* KMg4Bi3 [P4/mmm, no. 123]: DFT (PBEsol) calculated band gap Eg 0.34 eV
* HfTiSe4 [Pmn21]: DFT (PBEsol) Debye temperature (elastic) 248.5 K
* TaMoSiC3 [P3m1, no. 156]: LAK (remark: doubtful: it includes the strain energy of another functional's geometry) formation energy 0.16 eV atom⁻¹
* FrCsRhF5 [Pmmm, no. 47]: r2SCAN meta-GGA highest zone-center phonon frequency of the computed cell 512.1 cm⁻¹